| crystal | space group | system | functional | remark | result |
|---|---|---|---|---|---|
| beta-strontium disilicide | I4_1/amd, tetragonal | - | r2SCAN meta-GGA | - | total magnetic moment per atom 0.00 μ_B/atom |
| Ca3Co4Ge4 | I-43m, cubic | - | r2SCAN meta-GGA | - | site magnetic moment (max.) 1.04 Bohr magnetons; μ_0M_s 0.00 T; absolute spin polarisation at the Fermi level 0.00 %; energetic preference for ferromagnetism over the lowest-lying alternative ordering -29 meV per magnetic atom |
| Hf6Zn6N | Fd-3m, cubic | - | r2SCAN+rVV10 | - | formation enthalpy -0.57 eV per atom |
| Ba3Sr4O7 | Immm | interstitial S | the study of a defect in DD-RSH-CAM (with r2SCAN's lattice and size correction) | - | acceptor charge transition level (CTL) of the defect above E_V in DD-RSH-CAM 3.75 eV; deepest defect level from the nearest band edge (DD-RSH-CAM) 1.57 eV |
| Ag2MgSiTe4 | I-42m, tetragonal | - | r2SCAN meta-GGA | - | r2SCAN high-frequency relative permittivity 7.99 |
| ScCuSi | P-62m | - | r2SCAN meta-GGA | - | average formation energy E_f for a vacancy set 1.95 eV |
| Ti4MnBi2 | I4/mcm, tetragonal | - | r2SCAN meta-GGA | - | modulus of rigidity (G) 54 GPa; Young's modulus (Y) 133 GPa |
| Sr4Zr3O10 | Pbca, orthorhombic | - | the Bethe-Salpeter equation (on r2SCAN's bands) | - | lowest singlet exciton binding energy from the Bethe–Salpeter equation 0.564 eV; E(first bright exciton) − E(S_1) 143 meV; splitting between the lowest singlet and the first non-dark singlet 24 meV; singlet–triplet exchange splitting of the lowest exciton 21.2 meV |
| BeSO4 (beryllium sulfate) | I-4, tetragonal | - | r2SCAN+rVV10 | - | theoretical VBM–CBM gap 7.86 eV |
| La2NCl | R-3m, rhombohedral | - | r2SCAN meta-GGA | - | modulus of rigidity (G) 39 GPa; Young's modulus (Y) 99 GPa |
| (010)-oriented NbPdB surface | Cmcm, orthorhombic | sites: 1 | RPA, on RPBE's structures | - | ΔE_H* (RPA) -0.38 eV |
| AlTaO4 (aluminum tantalate) | Pbcn, orthorhombic | point defect Mg_i | r2SCAN, against HSE06's band edges | - | ionization energy of the deepest defect level, measured from the nearer band edge 0.76 eV |
| Hf2ZrN4 | Cmcm, orthorhombic | anion: N | r2SCAN meta-GGA | - | energy change on hydrolysis to give NH3 -1.57 eV per H₂O |
| Fe4O5 | Cmcm, orthorhombic | - | r2SCAN meta-GGA | - | ρ 5.73 g/cm^3; energy relative to competing phases 90 meV per atom; atomisation energy per atom 5.16 eV per atom; density of states at the Fermi level 0.23 per eV per atom |
| ThGeO4 (thorium germanate) | I4_1/a, tetragonal | - | the study of doping limits (r2SCAN, against HSE06's band edges) | - | n-type Fermi-level limit below E_C 1.36 eV; p-type pinning level E_pin − E_VBM 1.43 eV |
| Ba8Zr7TaO24 | Pm-3m, cubic | - | r2SCAN0 | - | formation enthalpy -3.58 eV per atom |
| NaInW2O8 (sodium indium tungstate) | P2/c, monoclinic | - | a learned potential, on slabs that it relaxed and DFT didn't | - | area-weighted surface energy of the Wulff shape (MLIP-relaxed slabs, no DFT relaxation) 0.74 J/m²; relative area of the predominant {hkl} family on the equilibrium crystal shape (ECS), from MLIP-optimized slabs without DFT reoptimization 24 %; equilibrium crystal shape (ECS) flatness (slabs relaxed by ML potential, not DFT) 1.15; elongation of the Wulff construction from slabs optimized with a machine learning interatomic potential but not with DFT 1.368; sphericity of the equilibrium crystal shape from slabs relaxed with a machine-learning potential rather than DFT 0.91 |
| CaMg8Pd4 | I4/mmm, tetragonal | - | r2SCAN meta-GGA | - | ρ 4.39 g/cm^3; energy relative to competing phases 29 meV per atom; atomisation energy per atom 2.96 eV per atom; density of states at the Fermi level 0.39 per eV per atom |
| (010)-oriented CdAlSbTe surface | Pmn2_1, orthorhombic | - | r2SCAN+rVV10 | - | E_vac − E_VBM 5.01 eV |
| Nb3SbTe3 | P2_1/m, monoclinic | - | r2SCAN+rVV10 | - | bulk modulus K 67 GPa |
| (310)-oriented FeCo4Ga surface | C2/m, monoclinic | - | RPBE | - | DFT (RPBE) adsorption energy for O* -0.03 eV; DFT (RPBE) adsorption energy for C* 1.47 eV; carbon adsorption energy minus oxygen adsorption energy calculated with the RPBE functional 1.508 eV |
| NbV15P64 | C2 | - | r2SCAN meta-GGA | the magnetic order is undecided | site magnetic moment (max.) 1.71 Bohr magnetons; μ_0M_s 0.00 T |
| Mg2SiO4 (magnesium orthosilicate) | Pbam, orthorhombic | - | HSE06 hybrid DFT | - | total magnetic moment per atom 0.00 μ_B/atom |
| (001)-oriented Sc2SeS2 surface | Fddd, orthorhombic | - | r2SCAN meta-GGA | - | surface formation energy 0.59 J/m² |
| CsYSe2 | R-3m | - | HSE06 hybrid DFT | - | theoretical E_g^dir 3.43 eV |
| Cs2TeO4 | Pnma | (010) surface | r2SCAN+rVV10 | - | surface formation energy 0.31 J/m² |
| NaBa3SbO6 | R-3c | (10-11) surface | r2SCAN meta-GGA | may be polar | surface formation energy 1.04 J/m² |
| CaLu2Te4 | P2/m | - | HSE06 hybrid DFT | - | theoretical E_g^dir 1.30 eV |
| BeGeAs2 | I-42d | (110) surface | r2SCAN meta-GGA | - | E_vac − E_VBM 5.26 eV |
| (0001)-oriented R-phase bismuth ferrite surface | - | - | r2SCAN+rVV10 | - | surface formation energy 1.23 J/m² |
| ordered In0.75Ga0.25Bi | I-42m, tetragonal | - | r2SCAN+rVV10 | - | bulk modulus K 40 GPa |
| (121)-oriented Zr2Ta3Ge4 surface | Pnma, orthorhombic | - | r2SCAN meta-GGA | - | WF 4.37 eV |